Calculated properties

gaseous P(tBu), name: (tert-butyl)phosphorus | ωB97M-V without VV10//ωB97X-D3(BJ) | dipole moment 1.45 D
a-In–Ga–Zn–O with cation ratio In:Ga:Zn = 2:2:1, H atom (neighbours Ga at 1.75 Å (which has 4 O), Zn at 1.85 Å (4 O), In at 2.04 Å (5 O); nearest O at 2.40 and 2.49 Å) at interstitial H (charge -1; as H on metal; nearest metals Ga at 1.8 Å, Zn at 1.9 Å, In at 2.0 Å, Ga at 3.3 Å and Zn at 3.7 Å) | r2SCAN (remark: such values missed their lab check, which had only other elements; a learned potential made the glass; usually not the lowest form at this charge) | C_Q(²H) -0.033 MHz | electric field gradient asymmetry parameter 0.56
Si0.5Ge0.5(100)-(2×1), with one H on each dimer atom, after replacing 6.5 H per nm² by Cl, reaction H(surface) + HCl(g) → Cl(surface) + H2(g), surface unit cell of 1.23 nm² | RPBE//r2SCAN+rVV10 (remark: r2SCAN+rVV10 missed its lab check on metals; one random arrangement of the alloy) | mean energy change of the reaction on going from zero to this coverage -0.50 eV | avg. reaction energy, initial coverage 4.9 nm⁻², final coverage as stated -0.32 eV
gas-phase reaction WF3(OH)3 → WF2(OH)3 + F | a collision-limit estimate on ωB97M-V//PBE0-D3(BJ) (remark: not checked against measurements) | log₁₀ of the upper-bound high-pressure-limit rate coefficient in s⁻¹ at 200 °C -31.3 | log₁₀ of the upper-bound high-pressure-limit rate coefficient in s⁻¹ at 300 °C -22.7 | log₁₀ of the upper-bound high-pressure-limit rate coefficient in s⁻¹ at 400 °C -16.7
the reaction Ir(CH2CHCH2)3* → Ir(CH2CHCH2)2(CH2CHCH)* + H* on Si-terminated IrSi(011) (axes b < a < c) | RPBE//rev-vdW-DF2 (remark: this method puts whole depositions too far uphill) | ΔE of reaction with adsorbates at infinite separation -0.42 eV
4H-SiC(0001) surface with each outermost Si atom capped by a single H, reaction Si-H* + Hf(NMe2)4 → Si-NMe2* + HfH(NMe2)3 (Hf(NMe2)4 = tetrakis(dimethylamido)hafnium), 0.98 nm² slab cell, gas phase at 10 Pa | transition-state theory on optB88-vdW//r2SCAN+rVV10 (remark: r2SCAN+rVV10 missed its lab check on sticking probabilities; on the hexagonally stacked one of this polytype's two terraces; with estimated vibrations) | log10 of the rate constant from the adsorbed state in s⁻¹ at 250 °C -10.3
amorphous gallium-zinc oxide (5:1 Ga:Zn), Ga atom (bonded to 5 O; 3.20 Å from the defect) at interstitial H (charge -1; as H on metal; nearest metals Ga at 1.5 Å, Ga at 1.8 Å, Ga at 3.0 Å, Ga at 3.1 Å and Ga at 3.2 Å) | r2SCAN (remark: not checked against measurements; a learned potential made the glass; usually not the lowest form at this charge; without the cell's charged background, about 0.2 eV higher per unit of positive charge; with the core hole its sign may differ) | Ga 1s binding energy shift in the initial-state approximation, relative to the Ga mean in the pristine film -0.37 eV | defect-induced initial-state shift in the Ga 1s binding energy of the same atom -0.20 eV
SiH adsorbate on Co(0001) | rev-vdW-DF2 | net QTAIM charge on the adsorbate 0.34 e | ΔΦ upon adsorption (1 adsorbate per 0.85 nm²) -0.21 eV | largest harmonic frequency of the adsorbed species 2088 cm-1